Computed values

Crystal; Symmetry; Functional; Result
Tl2AgAlCl6; No. 164; r2SCAN+rVV10; "hole eff. mass (ab plane) 5.9 m0; hole effective mass along [001] 3.7 m0"
C3H5N9O4; P21/m; r2SCAN+rVV10; "hole effective mass at 11° from [101] 2.9 m0; b-axis hole mass m_h,b 3.5 m0; hole effective mass at 6° from [10−1] 18 m0"
Tl2SiS3; No. 12; r2SCAN+rVV10; "b-axis hole mass m_h,b 0.37 m0; hole effective mass at 10° from the c axis 1.1 m0; m_h* (10° from a*) 2.2 m0"
TaNbS4; Pm; r2SCAN+rVV10; "m_h at 5° to [100] 0.79 m0; b-axis hole mass m_h,b 2.0 m0; valence-band hole effective mass at an angle of 5° to the reciprocal axis c* 5.6 m0"
Cs2LiF3; No. 12; r2SCAN; "b-axis hole mass m_h,b 1.8 m0; valence-band hole effective mass at an angle of 3° to the reciprocal axis c* 20 m0"
SrLaCuRuO6; No. 7; r2SCAN; "b-axis hole mass m_h,b 0.62 m0; effective mass of holes in the a direction 0.72 m0"
Rb2PbSnO4; No. 31; r2SCAN; "effective mass of holes in the a direction 0.35 m0; b-axis hole mass m_h,b 31 m0; hole effective mass along [001] 36 m0"
Lu(OH)3; R-3; r2SCAN; "hole eff. mass (ab plane) 2.9 m0; hole effective mass along [001] 3.0 m0"
La2OSeCl2; No. 26; r2SCAN; "hole effective mass along [001] 0.30 m0; effective mass of holes in the a direction 2.5 m0"
Rb3Y3NpO8; No. 166; r2SCAN; "hole eff. mass (ab plane) 20 m0; hole effective mass along [001] 35 m0"
RbAuNpTe3; No. 63; r2SCAN+rVV10; "effective mass of holes in the a direction 0.52 m0; hole effective mass along [001] 2.7 m0"
C4H10N8O6Sr; No. 2; r2SCAN+rVV10; "m_h* (20° from b*) 6.8 m0; m_h at 5° to [100] 24 m0"